Simulation summary

At the rev-vdW-DF2 level, the surface reaction SiF* + H* → HF* + Si* on the Co/Si-terminated CoSi$_{2}$(110) surface shows a F-Si distance in the transition state (breaking bond) of 1.95 Å, a F-H distance in the transition state (forming bond) of 1.13 Å, a magnitude of the transition state's imaginary frequency (rigid slab) of 916 cm-1, a net Bader charge on the adsorbate in the transition state of 0.23 e and a zero-point correction to the forward barrier of -0.09 eV.